Calculated properties

α-quartz SiO2(10-10) with 7.6 vicinal silanols per nm², Al atom (bonded to 3 Cl, and to O of the surface) of intact adsorbed AlCl3, coverage 0.76 per nm²; r2SCAN on r2SCAN+rVV10 geometries; Bader charge on Al in the ground state: 2.41 e; Al Bader charge (core-hole state, incl. hole charge): 2.66 e; screening electrons gained by the adsorbate with the core hole (Bader count, which overstates charge transfer): 0.14
the reaction SiF2I2* → SiF2I* + I* on Mo/Si-terminated tetragonal MoSi2(110); r2SCAN+rVV10//rev-vdW-DF2 (remark: the same calculation in rev-vdW-DF2 missed its lab check); transition-state energy relative to the adsorbed reactant: 0.06 eV; apparent activation energy relative to the gas-phase reactant: -2.04 eV
formation of [Au(C2H4NO2)(OH)(H2O)]⁺(aq) from [Au(C2H5NO2)(OH)(H2O)2]²⁺(aq) with release of H⁺ and H2O into solution, ligand, in any protonation state: glycinate; ωB97M-V/SMD//B3LYP-D4 with 12 explicit outer waters plus a DLPNO-CCSD(T) correction found without them (remark: the same calculation in ωB97M-V/SMD missed its lab check; the method's mean absolute error on like measurements is 1.9 log units; a structure keeps a stray imaginary mode); acidity constant pK_a at 25 °C: -5.0
Ag(111) (clean surface), ordered monolayer of the sulfonic acid C12H26O3S (R-SO3H → RSO3* + ½ H2, R = dodecyl), coverage 3.47 molecules nm⁻², 1 per surface cell; optB88-vdW on rev-vdW-DF2 geometries (remark: not checked against measurements); reaction energy per molecule relative to the uncoated surface and gas-phase molecules (negative = favorable): -2.25 eV
layered hexagonal AlN co-doped with 4.17 cat% Li and 4.17 cat% P, held flat, fully relaxed, single Al44Li2P2N48 SQS; LDA (remark: not checked against measurements); energy difference from the wurtzite phase, E − E_wurtzite: 180.3 meV per formula unit
adsorbate-free AlN(10-10), ordered monolayer of the phosphonic acid C6H6F9O3P (R-PO(OH)2 → RPO3H* + H*, R = 1H,1H,2H,2H-perfluorohexyl, H* on a surface anion), coverage 2.16 molecules nm⁻², 1 per surface cell; rev-vdW-DF2 (remark: this kind of calculation missed its lab check; such tilts were far too large; protons moved, so the layer isn't quite the equation's product); off-normal tilt of the molecular chains: 69 degrees
HCHO* → HCO* + H* on Ir(111) already carrying 7.8 × 10¹⁴ Cl adatoms/cm², surface cell area 1.03 nm²; optB88-vdW//rev-vdW-DF2 (remark: the same calculation in rev-vdW-DF2 missed its lab check on clean surfaces' barriers; the layer rearranges into a higher form than its reference, and a lower one may exist; the search may have missed a lower arrangement of the layer; any barrier to entering the layer is left out); apparent activation energy relative to the gas-phase reactant: 0.02 eV
HfO2(001) (monoclinic, clean surface), Cl atom (bonded to Al) of intact adsorbed AlCl3, adsorbate coverage of 0.95 per nm²; PBEsol ΔSCF on r2SCAN+rVV10 geometries (remark: not checked against measurements; the surface is metastable, as it has a lower form; at best metastable, as a reacted form is lower); Cl 2p3/2 binding energy shift relative to Cl bonded to Al in gas-phase AlCl3: -2.86 eV